Simulation summary

[r2SCAN+rVV10] bare RuAl(110), F atom (bonded to Al and Ru of the surface; one of 3 alike) of reacted hexafluorobutadiene (split into 3 × F (on Al and Ru) and C4F3 (on Al and Ru)), coverage 1.00 per nm² (remark: other products may be lower): F–Al bond length to the surface = 1.80 angstrom, F–Ru bond length to the surface = 2.24 angstrom, height above the topmost non-hydrogen atom of the adsorbate-free surface = 1.5 angstrom
[ωB97M-V/SMD//B3LYP-D4] aqueous reaction between the OH⁻ anion and Si(SiH3)3-H (a cluster analogue of silicon) that breaks the Si–H bond, 3 additional explicit water molecules, 1 M etchant, associative mechanism (remark: this method missed its lab check): gas-phase electronic contribution to the activation free energy at 25 °C = -27.2 kJ/mol, continuum solvation term of the activation Gibbs energy ΔG‡ at 25 °C = 52.8 kJ/mol, ΔZPVE term in ΔG‡ (25 °C) = -3.0 kJ/mol, thermal enthalpy contribution to ΔG‡ at 25 °C = -0.5 kJ/mol, −TΔS‡ at 25 °C = 54.4 kJ/mol